Compound & Symmetry & System & Functional & Remark & Result \\
\hline
CaMg2Y3 & P4/mmm & (110) surface, 10.6 Å film & r²SCAN & - & surface energy 0.90 J m-2 \\
orthorhombic AsNiS (100) & Pca2₁, #29 & film 11.2 angstroms in thickness & MS1 & doubtful: it includes the strain energy of another functional's geometry & surface energy 0.44 J m-2 \\
monoclinic MnO₆Y₂Zn & C2/m, #12 & vanadium atom occupying a manganese lattice site, site fraction 1/4 & GGA-PBEsol & - & net magnetic moment of the simulation cell (spin only) 10 Bohr magnetons; maximum local spin moment 2.536 Bohr magnetons \\
monoclinic ClF₂NaSn (001) & P2₁/m, #11 & film 7.7 angstroms in thickness & HISS & - & theoretical energy gap 4.96 eV \\
Ni5AlSe2 & - & sheet & GGA-PBEsol & - & electronic density of states near the Fermi level (within about 0.4 eV) 0.506 states/eV per atom \\
tetragonal Au₆GeMg & P4/mmm, #123 & arsenic atom occupying a germanium lattice site, site fraction 1/4 & LDA & - & electronic density of states near the Fermi level (within about 0.4 eV) 0.330 states/eV per atom \\
orthorhombic Hf₂IrSi₂ (100) & Immm, #71 & film 3.8 angstroms in thickness & LDA & doubtful: it includes the strain energy of another functional's geometry & surface energy 2.89 J m-2 \\
rhombohedral BiF₆Na & R3̄, #148 & barium atom occupying a sodium lattice site, site fraction 1/4 & PBEsol+D3(BJ) & doubtful & net magnetic moment of the simulation cell (spin only) 0.001 Bohr magnetons; maximum local spin moment 0.000 Bohr magnetons \\
tetragonal Al₃RhRu₂ & P4/mmm, #123 & - & LDA & - & electronic density of states near the Fermi level (within about 0.2 eV) 0.645 states/eV per atom \\
InSb-I & - & bismuth atom occupying an antimony lattice site, site fraction 1/16 & r²SCAN & - & average bond length at the dopant site (4 nearest neighbors) 2.902 Å \\
monoclinic CoPS (001) & P2₁/c, #14 & film 13.3 angstroms in thickness & r²SCAN & - & E_vac − E_CBM 4.96 eV \\
rhombohedral Au₃InSn₃ (0001) & R3̄, #148 & film 11.9 angstroms in thickness & SCAN+rVV10 & doubtful: it includes the strain energy of another functional's geometry & surface energy 0.54 J m-2 \\
monoclinic AsBrS & P2₁/m, #11 & germanium atom occupying an arsenic lattice site, site fraction 1/8 & r2SCAN+D3(BJ) & doubtful: a missing or small moment may come from starting with too little spin, or none & substitution energy 0.07 eV \\
BaCo3NiO8 & R-3m & Ir substituting for Ni, 1 in 4 & GGA-PBEsol & doubtful: the cell isn't fully relaxed & net magnetic moment of the simulation cell (spin only) 3.094 Bohr magnetons; maximum local spin moment 0.276 Bohr magnetons \\
tetragonal Bi₂Ti (101) & I4/mcm, #140 & film 6.7 angstroms in thickness & r²SCAN & - & electronic density of states near the Fermi level (within about 0.2 eV) 0.680 states/eV per atom \\
Nb2WAlC2 & P3m1 & neutral W vacancy (6-fold site), 48-atom cell, from the pure elements & GGA-PBEsol & - & defect formation energy 2.05 eV \\